Calculated properties

PET-MAD predicts that the La2Rh2Ga(11-1) surface [C2/c] has a non-dissociative N2 adsorption energy for structures optimised and evaluated with a machine-learning interatomic potential of -1.45 eV.
PET-MAD predicts that the NdMg2Ni(010) surface [Cmcm] has a non-dissociative N2 adsorption energy for structures optimised and evaluated with a machine-learning interatomic potential of -1.59 eV.
PET-MAD gives the ZrMoRu2P2(120) surface [Pmn2_1] a non-dissociative N2 adsorption energy for structures optimised and evaluated with a machine-learning interatomic potential of -0.90 eV.
PET-MAD gives the TiNiSi-type ScRuSi(101) surface a non-dissociative N2 adsorption energy for structures optimised and evaluated with a machine-learning interatomic potential of -1.31 eV.
PET-MAD gives the ThRhSb2(101) surface [P4/nmm] a non-dissociative N2 adsorption energy for structures optimised and evaluated with a machine-learning interatomic potential of -0.65 eV.
PET-MAD predicts that the (11-21) surface of Y3CuAg2In3 [P-62m] has a non-dissociative N2 adsorption energy for structures optimised and evaluated with a machine-learning interatomic potential of -0.85 eV.